Task: estimate the PBEsol on HSE06 geometries result for V_O in ordered Hf₀.₅Zr₀.₅O₂ in Pc (polar orthorhombic phase, Hf and Zr in alternate (001) planes, charge +1, spin 1/2, on the O site with 1 Hf and 2 Zr at a mean 2.11 Å, about C1 symmetry, nucleus: O with 2 Zr at 2.14 to 2.15 Å and 2 Hf at 2.14 to 2.29 Å, 2.15 Å from the atom with the most spin).
Answer: isotropic hyperfine parameter a for ¹⁷O -13.3 MHz, ¹⁷O dipolar hyperfine coupling T (A∥ = a_iso + 2T) -2.02 MHz, eQV_zz/h at the ¹⁷O nucleus -1.14 MHz and atomic spin population (Voronoi partitioning) 0.014 electrons